DFT results

rhombohedral TaNbC2 (R-3m) / DFT (PBEsol) / average volume per atom 11 Å³/atom
tetragonal Sr2HfTiO6 (P4/mmm) / DFT (PBE) / average volume per atom 13 Å³/atom